Simulation summary

The Ta-H pair (Ta(Hf)–Hᵢ) in HfZrO₄ [Pc] (polar orthorhombic phase, Hf and Zr in alternate (001) planes, charge 0, C1 symmetry) was studied in HSE06 at r2SCAN's lattice, where its bond length H-Ta (at the defect) equals 1.781 Å.